Si(111) whose top-layer Si atoms each carry one H, etch step Cl2(g) → Cl (on a further Si) + Cl (on a further Si), with the surface's Si-Si and Si-Si parted (the first reaction of Cl2 near the Ge-Si back bond of (*Si)GeCl3), 1.15 nm² cell / transition-state theory on rev-vdW-DF2//r²SCAN+rVV10 (remark: r2SCAN+rVV10 missed its lab check on barriers; another bond may react more easily) / log10 of the rate of crossing the barrier in s⁻¹ (from the gas at 1 Torr, per free site, 25 °C) -3.1 / log10 of the rate of crossing the barrier in s⁻¹ (from the gas at 1 Torr, per free site, 250 °C) -0.8 / log10 of the rate of crossing the barrier in s⁻¹ (from the gas at 1 Torr, per free site, 600 °C) 0.6 / log10 of the rate constant of crossing the barrier in s⁻¹ (from the adsorbed state, 25 °C) 2.8 / log10 of the rate constant of crossing the barrier in s⁻¹ (from the adsorbed state, 250 °C) 6.7 / log10 of the rate constant of crossing the barrier in s⁻¹ (from the adsorbed state, 600 °C) 8.7
α-cristobalite SiO2(101) with 4.9 single silanols per nm², etch step (*CH2)(*O)2SiF + HCl(g) → (*CH2)(*O)SiClF + *OH (HCl breaking the Si-O back bond; CH2 in place of one of the site's O neighbours), 1.63 nm² cell / transition-state theory on RPBE//r²SCAN+rVV10 (remark: r2SCAN+rVV10 missed its lab check on barriers) / log10 of the rate of crossing the barrier in s⁻¹ (from the gas at 1 Torr, per free site, 25 °C) -25.0 / log10 of the rate of crossing the barrier in s⁻¹ (from the gas at 1 Torr, per free site, 250 °C) -13.3 / log10 of the rate of crossing the barrier in s⁻¹ (from the gas at 1 Torr, per free site, 600 °C) -7.0
Si₀.₅Ge₀.₅(100)-(2×1) with one H per dimer atom, etch step (*Ge)2(*GeH)SiH + HCl(g) → (*Ge)2SiHCl + *GeH2 (HCl breaking the Si-Ge dimer bond), at a site where one Si atom starts bonded to H at 1.49, Ge at 2.38, Ge at 2.39, Ge at 2.44 Å, 1.22 nm² cell / transition-state theory on ωB97M-V//r²SCAN+rVV10 (remark: r2SCAN+rVV10 missed its lab check on barriers; one random arrangement of the alloy) / log10 of the rate of crossing the barrier in s⁻¹ (from the gas at 1 Torr, per free site, 25 °C) -20.2 / log10 of the rate of crossing the barrier in s⁻¹ (from the gas at 1 Torr, per free site, 250 °C) -10.1 / log10 of the rate of crossing the barrier in s⁻¹ (from the gas at 1 Torr, per free site, 600 °C) -4.7 / log10 of the rate constant of crossing the barrier in s⁻¹ (from the adsorbed state, 25 °C) -14.4 / log10 of the rate constant of crossing the barrier in s⁻¹ (from the adsorbed state, 250 °C) -3.5
biaxially strained (+1.5%) clean Ge(001)-(2×1), reaction SiHCl3(g) → SiHCl2* + Cl* (dissociative adsorption; the two halves go to facing atoms of two dimer rows) at whichever two nearby dimer atoms give the lowest path (bare Ge and bare Ge), 2.64 nm² cell / transition-state theory on HSE06-D3(BJ)//r²SCAN+rVV10 (remark: r2SCAN+rVV10 missed its lab check on barriers) / log10 of the rate of crossing the barrier in s⁻¹ (from the gas at 1 Torr, per free site, 500 °C) 4.5 / log10 of the rate constant of crossing the barrier in s⁻¹ (from the adsorbed state, 300 °C) 11.4 / log10 of the rate constant of crossing the barrier in s⁻¹ (from the adsorbed state, 400 °C) 11.4 / log10 of the rate constant of crossing the barrier in s⁻¹ (from the adsorbed state, 500 °C) 11.5